At the transition-state theory on optB88-vdW//r2SCAN+rVV10 level, the reaction [C2H3O2]* + WF6 → F* + [C2H3O2]WF5* at a full inhibitor layer of acetic acid (bound by AcOH → C2H3O2* + ½ H2; 7.4 per nm²), less one molecule per cell, on W(110) (clean surface) (1.48 nm² cell, gas at 10 Pa) (remark: not checked against measurements; a higher saddle may lie on the way; an unconfirmed saddle; with estimated vibrations) shows a lg(k<sub>rev</sub>/s⁻¹), T = 400 °C of -1.1.
At the r2SCAN+rVV10 level, the reaction AlH3(NMe3) → AlH3* + NMe3 (AlH3(NMe3) = trihydrido(trimethylamine)aluminium) at a full inhibitor layer of (dimethylamino)trimethylsilane (bound by SiMe3(NMe2) + H* → SiC3H9* + C2H7N; 2.8 per nm²) on amorphous SiO<sub>2</sub> surface with an OH density of 4.1 nm⁻² (1.45 nm² cell) (remark: not checked against measurements; from a constrained structure, not a true saddle; one patch of a glass that a learned potential made; the products lie above the transition state; the slab has a lower form) shows a saddle-point energy relative to the isolated reactants of 0.16 eV and a change in transition-state energy on inhibition, inhibited minus uninhibited, most favourable site on each surface of 0.40 eV.
At the rev-vdW-DF2//r2SCAN+rVV10 level, the reaction [C6H6N]* + NiCp2 → C5H5* + [C6H6N]Ni(C5H5) (NiCp2 = bis(cyclopentadienyl)nickel) at a full inhibitor layer of aniline (bound by aniline → C6H6N* + ½ H2; 5.4 per nm²), less one molecule per cell, on Cu(111) (clean surface) (1.48 nm² cell) (remark: not checked against measurements; a higher saddle may lie on the way; a lower path may exist; an inhibitor lifts off the surface, over an unknown barrier; from a constrained structure, not a true saddle) shows a saddle-point energy relative to the isolated reactants of 2.77 eV and an activation energy E<sub>a</sub> referenced to the adsorbed state of 3.29 eV.
At the transition-state theory on rev-vdW-DF2//r2SCAN+rVV10 level, the reaction HfCl4 → HfCl3* + Cl* at a full inhibitor layer of butylphosphonic acid (bound by BuPO3H2 → PC4H10O3* + ½ H2; 5.7 per nm²), less one molecule per cell, on Ru(0001) (clean surface) (1.57 nm² cell, gas at 10 Pa) (remark: not checked against measurements; from a constrained structure, not a true saddle; the inhibitors move aside, over an unknown barrier; the reference layer relaxed to a lower form; the top may be a constrained point on the way into the layer; with estimated vibrations) shows a log10(k/s⁻¹) from the adsorbed state at 250 °C of -5.5.
According to transition-state theory on r2SCAN+rVV10, the reaction Co(C5H5)* + H2 → CoH* + CpH on TiN(111), with a full layer of O in the places of the next N, and H on one O in three, carrying the product of O-H* + CoCp2 → O-Co(C5H5)* + CpH (0.93 nm² cell, gas at 10 Pa) (remark: not checked against measurements; the precursor's own reaction is doubtful; the reference surface isn't in its lowest form) has an Arrhenius parameter E<sub>a</sub> for the rate constant from the adsorbed state at 250 °C of 0.68 eV, a base-10 logarithm of the Arrhenius A factor for reaction from the adsorbed precursor state in s⁻¹ at 250 °C of 9.7, a log10(k/s⁻¹) from the adsorbed state at 250 °C of 3.1, a lg(k<sub>rev</sub>/s⁻¹), T = 250 °C of 11.6, an Arrhenius activation energy for desorption of the gaseous product at 250 °C of 1.15 eV and a log10 of the prefactor of desorption of the gaseous product in s⁻¹ at 250 °C of 18.2.
According to transition-state theory on ωB97M-V//r2SCAN+rVV10, (cyclopentadienyl)tris(dimethylamido)hafnium adsorbed on a full inhibitor layer of 1-octanethiol (bound by OctSH + OH* → C8H17S* + H2O; 4.2 per nm²), less one molecule per cell, on amorphous HfO<sub>2</sub> surface with an OH density of 6.7 nm⁻² (1.19 nm² cell) (remark: not checked against measurements; one patch of a glass that a learned potential made; with estimated vibrations) has an Arrhenius activation energy of molecular desorption at 250 °C of 0.98 eV, a log10 of the first-order rate constant for molecular desorption in s⁻¹ at 150 °C of 7.4, a log10 of the first-order rate constant for molecular desorption in s⁻¹ at 250 °C of 9.7 and a log10 of the first-order rate constant for molecular desorption in s⁻¹ at 350 °C of 11.2.